First-principles data

At the r2SCAN level, Co2ZnB2 in Pmmn shows a ΔH_f of -0.17 eV atom⁻¹. According to r2SCAN, NiCo5GeSi in Pmmn, orthorhombic has a ΔH_f of -0.13 eV atom⁻¹. At the r2SCAN+rVV10 level, TlAsO2 in Pbcm shows a ΔH_f of -1.10 eV atom⁻¹. At the PBEsol level, intermetallic Zr2Co3Ga in P63/mmc, hexagonal shows a ΔH_f of -0.48 eV atom⁻¹. At the r2SCAN+rVV10 level, GaAlSe3 (gallium aluminum selenide) in Cmc21, orthorhombic shows a ΔH_f of -0.83 eV atom⁻¹. At the r2SCAN level, Hf6Sn3C4 (hafnium tin carbide) in P63/mmc, hexagonal shows a ΔH_f of -0.83 eV atom⁻¹. At the r2SCAN level, KTeF5 in P4/nmm shows a ΔH_f of -2.57 eV atom⁻¹. At the r2SCAN level, Zr4Te8F in P3m1, trigonal shows a ΔH_f of -1.14 eV atom⁻¹. According to r2SCAN+rVV10, arsenolite (As4O6) in Fd-3m, cubic has a ΔH_f of -1.28 eV atom⁻¹. Measurements on As4O6 (Fd-3m) find a formation enthalpy of -314 kcal/mol (octahedral, 298 K). According to r2SCAN+U, CuMg4O5 in P21/m has a ΔH_f of -2.58 eV atom⁻¹. At the r2SCAN level, MgBa3Si2O8 in P-3m1, trigonal shows a ΔH_f of -3.22 eV atom⁻¹. At the r2SCAN level, Zr4GeN2 in Cmcm, orthorhombic shows a ΔH_f of -1.42 eV atom⁻¹. At the r2SCAN+rVV10 level, ordered Cd0.125Zn0.875P2 in C2, monoclinic shows a ΔH_f of -0.29 eV atom⁻¹. At the r2SCAN level, Pd4Sb7P in R3 shows a ΔH_f of -0.31 eV atom⁻¹. At the r2SCAN level, Hg3Ba6Ra3Na5KAs6S6 in P31m, trigonal shows a ΔH_f of -1.37 eV atom⁻¹. According to r2SCAN, Hf3Mo5Si4 (hafnium molybdenum silicide) in Pm, monoclinic has a ΔH_f of -0.60 eV atom⁻¹.